{"compound": "PRbSe3", "space_group": "P3121, No. 152", "method": "HSE06", "remark": "or more", "HSE06 hole effective mass along the heaviest direction [mₑ]": 50}
{"compound": "O7PbTi3", "space_group": "P21/m, No. 11", "method": "HSE06", "remark": "or more", "HSE06 hole effective mass along the heaviest direction [mₑ]": 50, "largest principal electron effective mass (HSE06) [mₑ]": 50}